| formula | symmetry | system | theory | remark | result |
|---|---|---|---|---|---|
| LiVO3 (10-14) | R-3, no. 148 | - | DFT-r2SCAN | - | E_surf 0.45 J m-2 |
| Li2CdTiO4 | P4122, no. 91 | - | G0W0@r²SCAN (with r²SCAN's spin-orbit coupling added) | - | computed direct QP gap (G₀W₀+SOC) 4.89 eV; computed energy of the minimum direct gap above Eg in G₀W₀ with SO coupling 0.18 eV |
| PaMnSi2 | Pnma | (210) surface | r²SCAN+rVV10 | - | E_surf 1.77 J m-2 |
| Ce4AsS3 | I4/mmm, no. 139 | - | DFT-PBEsol | - | shear modulus G 53 GPa; elastic modulus (E) 133 GPa |
| zinc-blende GaAs | F-43m | - | HSE06 with spin-orbit coupling where it matters, at 300 K | - | density of states effective mass of holes calculated with the HSE06 hybrid functional 0.60 m0 |
| RuIr7 | Fm-3m, no. 225 | - | DFT-r2SCAN | - | shear modulus G 242 GPa; elastic modulus (E) 598 GPa |
| TlSnPS4 | Pna21, no. 33 | - | an optimally tuned hybrid (PBE-based) | - | tuned short-range exact-exchange mixing parameter 26.4 %; ⟨r²⟩ − ⟨r⟩² of the Wannier function used for tuning 5.19 Å² |
| V6Ni16Si7 | Fm-3m, no. 225 | - | DFT-r2SCAN | - | largest atom-resolved magnetic moment 1.79 μB; spontaneous magnetization 0.12 T; abs(P(EF)) 4 %; energy of the lowest non-ferromagnetic order relative to the ferromagnetic state -30 meV per magnetic atom |
| Mg2GeO4 (110) | Imma, no. 74 | - | DFT-r2SCAN | may be polar | E_surf 1.80 J m-2 |
| SbSiTe3 (0001) | R-3, no. 148 | - | the study of adsorption in HSE06+D4 (starting from r²SCAN+rVV10's structures) | - | HSE06-D4 adsorption energy of CO -0.11 eV |
| Zr3NbC4 | R-3m, no. 166 | - | r²SCAN, at 300 K with vibrations | - | V(300 K) from r2SCAN with phonon contributions 12.68 Å³ per atom |
| Aurivillius-phase SrBi2Ta2O9 | Cmc21 | - | HSE06 (on a learned potential's structures, which DFT didn't relax again where its forces were small, with any size correction from that potential's own relaxations, and in HSE06's lattice) | - | activation energy for oxygen migration by the vacancy mechanism along the most favourable path, calculated with HSE06 0.51 eV |
| Hf3Fe8Sn | R3m, no. 160 | - | DFT-r2SCAN | - | largest atom-resolved magnetic moment 2.52 μB; spontaneous magnetization 1.07 T; abs(P(EF)) 8 %; energy of the lowest non-ferromagnetic order relative to the ferromagnetic state 35 meV per magnetic atom |
| ZrIn | P4/mmm, no. 123 | - | r²SCAN+rVV10 | - | average volume per atom 21.7 Å³ per atom |
| Ir2Sn3 (0001) | P63/mmc, no. 194 | - | DFT-r2SCAN | - | electron work function 4.25 eV |
| InAsS3 | Cmc21, no. 36 | point defect S_i | r²SCAN+rVV10, against HSE06's band edges | - | donor ionization energy 1.12 eV; energy of the defect's acceptor level (E_VBM = 0) 1.22 eV; depth of the defect's deepest level from the nearer band edge 0.38 eV |